Simulation summary

Within HSE, boron incorporated on the aluminum sublattice next to gallium incorporated on the aluminum sublattice in 2H-AlN (charge +1, spin 1/2, about C1 symmetry, nucleus: N with 4 Al at 1.87 to 1.90 Å, 2.9 Å from the atom with the most spin, the lower in isotropic coupling's size of 2 such) is found to have an integrated p spin density inside the atomic PAW sphere of 0.028 electrons.
Ruthenium in an interstitial position in hexagonal GaN (charge +1, spin 1/2, about Cs symmetry, nucleus: N with 4 Ga at 1.90 to 2.07 Å and 1 Ru at 2.33 Å, 2.33 Å from the atom with the most spin) was studied in HSE (remark: this charge is never the stable one), where its integrated p spin density inside the atomic PAW sphere equals 0.046 electrons.
Within HSE, titanium incorporated on the hafnium sublattice next to zirconium incorporated on the hafnium sublattice in monoclinic HfO₂ (P2₁/c, No. 14) (charge +1, spin 1/2, about C1 symmetry, nucleus: O with 1 Ti at 2.06 Å, 1 Zr at 2.24 Å and 1 Hf at 2.27 Å, with the most spin) is found to have an integrated p spin density inside the atomic PAW sphere of 0.661 electrons.
Within HSE, magnesium incorporated on the aluminum sublattice next to zinc incorporated on the aluminum sublattice in sapphire (Al₂O₃) (charge -1, spin 1/2, about C1 symmetry, nucleus: O with 3 Al at 1.83 to 1.94 Å and 1 Zn at 1.92 Å, 3.92 Å from the atom with the most spin) (remark: HSE06, which gave the structure, may spread the hole too far) is found to have an integrated p spin density inside the atomic PAW sphere of 0.057 electrons.
Within HSE, silver incorporated on the zinc sublattice next to nitrogen incorporated on the oxygen sublattice in wurtzite OZn (charge +3, spin 1/2, about Cs symmetry, nucleus: N with 1 O at 1.23 Å and 1 Ag at 2.04 Å, part of the defect and with the most spin) is found to have an integrated p spin density inside the atomic PAW sphere of 0.557 electrons.
Iron incorporated on the hafnium sublattice in hafnon (HfO₄Si) (charge 0, spin 3, about C1 symmetry, nucleus: O with 1 Si at 1.62 Å, 1 Hf at 2.10 Å and 1 Fe at 2.12 Å, 2.12 Å from the atom with the most spin, mean of 2 alike) was studied in HSE (remark: the ground state is unsure), where its integrated p spin density inside the atomic PAW sphere equals 0.083 electrons.
Within HSE, aluminum incorporated on the gallium sublattice next to calcium incorporated on the gallium sublattice in β-Ga₂O₃ (charge +1, spin 1, on the Ga site with 6 O at a mean 2.00 Å and the Ga site with 6 O at a mean 2.00 Å, about C1 symmetry, nucleus: O with 1 Ga at 1.92 Å, 1 Al at 1.96 Å and 1 Ca at 2.31 Å, 3.71 Å from the atom with the most spin) is found to have an integrated p spin density inside the atomic PAW sphere of 0.665 electrons.
Within HSE, aluminum incorporated on the zirconium sublattice next to a missing oxygen atom in m-O₂Zr (charge +2, spin 1/2, on the O site with 3 Zr at a mean 2.09 Å, about C1 symmetry, nucleus: O with 1 Al at 1.86 Å and 1 Zr at 2.15 Å, with the most spin) is found to have an integrated p spin density inside the atomic PAW sphere of 0.672 electrons.
Within HSE, Cu on Ge's site in rutile GeO2 (P42/mnm) (charge 0, spin 3/2, about Cs symmetry, nucleus: O with 2 Ge at 1.85 Å and 1 Cu at 1.95 Å, 1.95 Å from the atom with the most spin, mean of 2 alike) is found to have an integrated p spin density inside the atomic PAW sphere of 0.116 electrons.
A gallium-on-arsenic antisite next to nitrogen incorporated on the arsenic sublattice in ZB AsGa (charge 0, spin 1, about Cs symmetry, nucleus: N with 4 Ga at 2.04 to 2.06 Å, part of the defect, 3.96 Å from the atom with the most spin) was studied in HSE (remark: the ground state is unsure), where its integrated p spin density inside the atomic PAW sphere equals -0.002 electrons.
C on B's site next to a vacancy of B in h-BN (P63/mmc) (at the measured lattice, charge -1, spin 1/2, about Cs symmetry, nucleus: N with 2 B at 1.39 Å, with the most spin) was studied in HSE, where its integrated p spin density inside the atomic PAW sphere equals 0.324 electrons.
Within HSE, lanthanum incorporated on the hafnium sublattice next to hydrogen in an interstitial position in ordered Hf₀.₅Zr₀.₅O₂ (Pc, No. 7) (polar orthorhombic phase, Hf and Zr in alternate (001) planes, charge -1, spin 1/2, about C1 symmetry, nucleus: O with 1 Hf at 2.10 Å, 2 Zr at 2.12 to 2.20 Å and 1 La at 2.50 Å, 2.2 Å from the atom with the most spin) (remark: this charge is never the stable one) is found to have an integrated p spin density inside the atomic PAW sphere of 0.017 electrons.
Germanium incorporated on the yttrium sublattice next to interstitial oxygen in cubic O₃Y₂ (Ia3̄, No. 206) (charge 0, spin 1/2, on the Y site with 6 O at a mean 2.28 Å, about C1 symmetry, nucleus: O with 1 Ge at 1.75 Å and 3 Y at 2.43 to 3.03 Å, 2.19 Å from the atom with the most spin) was studied in HSE (remark: this charge is never the stable one), where its integrated p spin density inside the atomic PAW sphere equals 0.119 electrons.
Within HSE, tungsten incorporated on the titanium sublattice in rutile O₂Ti (charge 0, spin 1, about Cs symmetry, nucleus: O with 3 Ti at 1.88 to 2.03 Å, 2.03 Å from the atom with the most spin) is found to have an integrated p spin density inside the atomic PAW sphere of -0.007 electrons.
Within HSE, boron incorporated on the magnesium sublattice next to gallium incorporated on the magnesium sublattice in MgO (Fm3̄m, No. 225) (charge +1, spin 1/2, about Cs symmetry, nucleus: O with 1 B at 1.53 Å and 5 Mg at 2.09 to 2.39 Å, 1.53 Å from the atom with the most spin) (remark: this charge is never the stable one) is found to have an integrated p spin density inside the atomic PAW sphere of 0.021 electrons.
Tin incorporated on the lanthanum sublattice in hexagonal La₂O₃ (charge -2, spin 1/2, about C1 symmetry, nucleus: O with 5 La at 2.40 to 2.83 Å, 3.41 Å from the atom with the most spin) was studied in HSE (remark: this charge is never the stable one), where its integrated p spin density inside the atomic PAW sphere equals 0.011 electrons.
Within HSE, germanium incorporated on the silicon sublattice next to zirconium incorporated on the silicon sublattice in α-quartz O₂Si (P3₂21, No. 154) (charge -1, spin 1/2, about C1 symmetry, nucleus: O with 2 Si at 1.61 to 1.62 Å, 3.2 Å from the atom with the most spin) (remark: a lower, rearranged state exists) is found to have an integrated p spin density inside the atomic PAW sphere of 0.004 electrons.
Bismuth incorporated on the tin sublattice in rutile O₂Sn (charge 0, spin 1/2, about D2h symmetry, nucleus: O with 2 Sn at 2.05 Å and 1 Bi at 2.18 Å, 2.18 Å from the atom with the most spin, mean of 4 alike) was studied in HSE, where its integrated p spin density inside the atomic PAW sphere equals 0.094 electrons.
Within HSE, a nitrogen-on-oxygen antisite next to an oxygen-on-nitrogen antisite in N₂OSi₂ (Cmc2₁, No. 36) (charge -1, spin 1/2, about C1 symmetry, nucleus: N with 3 Si at 1.72 to 1.75 Å, 1.75 Å from the atom with the most spin, the lower in isotropic coupling's size of 2 such) (remark: this charge is never the stable one) is found to have an integrated p spin density inside the atomic PAW sphere of 0.033 electrons.